Calculated properties

Crystal	Space group	Case	Theory	Remark	Result
tetragonal V3Ni2	I4/mmm, tetragonal	(110) facet, 3.5 Å film	PBEsol	-	density of states within about 0.2 eV of the Fermi energy 1.458 states/eV per atom
tetragonal Au4Ag5	I4/mmm, tetragonal	(110) facet, 18.3 Å film	WC	doubtful: it includes the strain energy of another functional's geometry	surface formation energy 1.14 J m⁻²
monoclinic Tl3In2I5	C2/m, monoclinic	neutral In-on-Tl antisite (InTl) (site 2 of 2), 30-atom cell	r2SCAN	-	average outward breathing displacement of the defect's nearest neighbours -0.021 Å; maximum host-atom displacement 0.026 Å
tetragonal Mn3Pd12Sb	P4/mmm, tetragonal	-	PBEsol	-	a-axis lattice constant 3.904 Å; lattice parameter c 15.43 Å